MoF6 adsorbate on a clean GaN(10-10) substrate, undissociated, 1.01 molecules/nm² by ωB97M-V//r2SCAN+rVV10 (remark: not checked against measurements) => adsorption energy (negative if bound) -2.92 eV
RhCl3 on B-precovered Rh(111) (23.8 B/nm²), A = 1.01 nm² by RPBE//rev-vdW-DF2 (remark: the same calculation in rev-vdW-DF2 missed its lab check on clean surfaces; the surface itself rearranges; the layer rearranges into a lower form than its reference; an adsorbed state may be short-lived; it may split as it lands; the layer has a lower arrangement that the search missed) => adsorption energy E_ads (negative = bound) -4.25 eV
CH3C(CH2)CH3 on B-precovered Mo(110) (23.2 B/nm²), A = 1.12 nm² by rev-vdW-DF2 (remark: this method missed its lab check on clean surfaces) => adsorption energy E_ads (negative = bound) -1.57 eV, change in adsorption energy relative to the clean surface (positive = weaker binding) 0.03 eV
AlH(CH3)2 on the Al/Rh-terminated RhAl(110) surface at an initial Rh adatom coverage of 15.8 nm⁻², A = 1.01 nm² by rev-vdW-DF2 (remark: this method missed its lab check on clean surfaces; a bond is so stretched that an adsorbate may be little more than its pieces; a pose with a barely broken bond is lower; an adsorbed state may be short-lived; it may split as it lands) => adsorption energy E_ads (negative = bound) -3.20 eV, change in adsorption energy relative to the clean surface (positive = weaker binding) -0.77 eV
CH3CH(CH3)CH3 adsorbed on Al/Ru-terminated RuAl(110) by r2SCAN+rVV10//rev-vdW-DF2 (remark: the same calculation in rev-vdW-DF2 missed its lab check; the slab's lower magnetic state isn't used) => adsorption energy E_ads (negative = bound) -0.65 eV, reaction energy of formation from gaseous CH4 and gaseous H2 1.50 eV
Al(C2H5)2(EtCp) adsorbed on Al-terminated NiAl(100) by RPBE//rev-vdW-DF2 (remark: the same calculation in rev-vdW-DF2 missed its lab check; an adsorbate's ring lies on the surface, and has nearly left its metal; some starts fell apart, so it may be short-lived) => adsorption energy E_ads (negative = bound) -0.89 eV, formation energy E_f with respect to solid aluminum and gaseous CH4 and H2 10.35 eV
TiCpCl3 adsorbed on Al-terminated γ-TiAl(110) precovered with 5.8 C2H5 per nm², A = 1.37 nm² by r2SCAN+rVV10//rev-vdW-DF2 (remark: the same calculation in rev-vdW-DF2 missed its lab check on clean surfaces; the surface itself rearranges; may include a further rebuilding of the surface; the slab's lower magnetic state isn't used) => adsorption energy E_ads (negative = bound) -0.61 eV
Al(N(CH3)2)2I adsorbed on Al-terminated D023-ZrAl3(110) by rev-vdW-DF2 (remark: this method missed its lab check; some starts fell apart, so it may be short-lived) => adsorption energy E_ads (negative = bound) -3.10 eV, E_f [Al(s)/CH4(g)/NH3(g)/HI(g)/H2(g) references] -0.80 eV
one more I atom on NiSi(111) with Ni/Si termination and 5.2 I per nm² already adsorbed, A = 1.16 nm² by rev-vdW-DF2 (remark: this method missed its lab check on clean surfaces; the layer rearranges into a higher form than its reference, and a lower one may exist) => adsorption energy E_ads (negative = bound) -1.85 eV, change in adsorption energy relative to the clean surface (positive = weaker binding) 0.95 eV
cyclo-C(CH3)CH2CH2CH2CH_ads at the Hf/N-terminated HfN(100) surface by r2SCAN+rVV10//rev-vdW-DF2 (remark: the same calculation in rev-vdW-DF2 missed its lab check) => adsorption energy E_ads (negative = bound) -1.51 eV, reaction energy of formation from gaseous CH4 and gaseous H2 4.43 eV
AlH(CH3)Cl on the Al/Cu-terminated (101) facet of the θ phase of CuAl2 by RPBE//rev-vdW-DF2 (remark: the same calculation in rev-vdW-DF2 missed its lab check) => adsorption energy E_ads (negative = bound) -0.78 eV, formation energy (reference phases: Al(s), CH4(g), HCl(g), H2(g)) -0.77 eV
HCOOH on ruthenium(10-15) with a Me-amd precoverage of 2.4 per nm², 1.69 nm² cell, Me-amd: N,N'-dimethylacetamidinate by rev-vdW-DF2 (remark: this method missed its lab check on clean surfaces) => adsorption energy E_ads (negative = bound) -0.79 eV
MoO2Br2* on Si-terminated tetragonal MoSi2(112) precovered with 16.9 Si*/nm², A = 1.24 nm² by RPBE//rev-vdW-DF2 (remark: the same calculation in rev-vdW-DF2 missed its lab check on clean surfaces; the surface itself rearranges; the layer rearranges into a lower form than its reference; the layer has a lower arrangement that the search missed) => adsorption energy E_ads (negative = bound) -1.08 eV
EtSH adsorbed on α-cristobalite SiO2(101) with 4.9 Cl per nm², undissociated, 0.61 molecules/nm² by r2SCAN+rVV10 (remark: not checked against measurements) => adsorption energy (negative if bound) -0.29 eV
acetone adsorbed on Si(111), with one H on each top Si atom, undissociated, 0.87 molecules/nm² by RPBE-D3//r2SCAN+rVV10 (remark: not checked against measurements; at best metastable, as a reacted form is lower in r2SCAN+rVV10) => adsorption energy (negative if bound) -0.24 eV
Co(Me-amd)2 adsorbed on Co/Si-terminated CoSi2(110), Me-amd: N,N'-dimethylacetamidinate by optB88-vdW//rev-vdW-DF2 (remark: the same calculation in rev-vdW-DF2 missed its lab check) => adsorption energy E_ads (negative = bound) -3.50 eV, formation energy (reference phases: Co(s), CH4(g), NH3(g), H2(g)) 6.87 eV
H2 on Al/Sc-terminated Al3Sc(111) in the presence of preadsorbed N(CH3)2 (4.3 × 10¹⁴ cm⁻²), A = 1.16 nm² by r2SCAN+rVV10//rev-vdW-DF2 (remark: the same calculation in rev-vdW-DF2 missed its lab check on clean surfaces) => adsorption energy E_ads (negative = bound) -0.34 eV
NO adsorbed at the hydroxylated (111) facet of bixbyite-structured In2O3 bearing 3.4 bridging OH groups per nm², undissociated, 0.56 molecules/nm² by RPBE-D3//r2SCAN+rVV10 (remark: not checked against measurements) => adsorption energy (negative if bound) -0.27 eV
atomic Cl adsorbed on Co/Si-terminated CoSi(100) precovered with 13.7 Si per nm², 1.17 nm² cell by r2SCAN+rVV10//rev-vdW-DF2 (remark: the same calculation in rev-vdW-DF2 missed its lab check on clean surfaces; the slab's lower magnetic state isn't used) => adsorption energy E_ads (negative = bound) -3.76 eV, change in adsorption energy relative to the clean surface (positive = weaker binding) -0.21 eV
MoO2Cl2 on NH2/H-terminated AlN(10-10), one NH2 per top Al and one H per top N, undissociated, 1.08 molecules/nm² by r2SCAN+rVV10 (remark: not checked against measurements) => adsorption energy (negative if bound) -1.63 eV
AsH3 adsorbed on fluorinated anatase TiO2(101), with 5.2 terminal F and 5.2 bridging F per nm², coverage 0.86 per nm², intact by ωB97M-V//r2SCAN+rVV10 (remark: not checked against measurements) => adsorption energy (negative if bound) -0.23 eV
Ir(hfac)(CO)2 adsorbed on Ir(211) precovered with 5.5 O per nm², 1.82 nm² cell, hfac: hexafluoroacetylacetonate by r2SCAN+rVV10//rev-vdW-DF2 (remark: the same calculation in rev-vdW-DF2 missed its lab check on clean surfaces; the layer rearranges into a higher form than its reference, and a lower one may exist; the search may have missed a lower arrangement of the layer) => adsorption energy E_ads (negative = bound) -2.59 eV
TiBr4* on Si-terminated C54-TiSi2(111) precovered by I* at 5.9 nm⁻², A = 1.36 nm² by RPBE//rev-vdW-DF2 (remark: the same calculation in rev-vdW-DF2 missed its lab check on clean surfaces; the layer has a lower arrangement that the search missed) => adsorption energy E_ads (negative = bound) 0.51 eV
SiH3N(CH3)2 adsorbed on Si-terminated PtSi(011) (axes b < a < c) precovered with 3.8 PF3 per nm², A = 1.58 nm² by RPBE//rev-vdW-DF2 (remark: the same calculation in rev-vdW-DF2 missed its lab check on clean surfaces; the layer rearranges into a lower form than its reference) => adsorption energy E_ads (negative = bound) 0.32 eV, change in adsorption energy relative to the clean surface (positive = weaker binding) 0.63 eV